When Cs16Li16Co7O29(BO3) (space group #1) is calculated with r²SCAN+U (remark: the magnetic order is undecided), the net magnetization is 0.1 μB per atom.
We ran r2SCAN meta-GGA on the strontium lead vanadium oxide SrPb2V2O8 (space group #166) and found that its net magnetization is 0.0 μB per atom.
We ran r2SCAN meta-GGA on the Pd-Hg compound Pd2Hg5 (space group #72) and found that its net magnetization is 0.0 μB per atom.
We ran r²SCAN+rVV10 on the potassium rhodium telluride KRhTe (space group #129) (remark: the magnetic order is undecided) and found that its net magnetization is 0.0 μB per atom.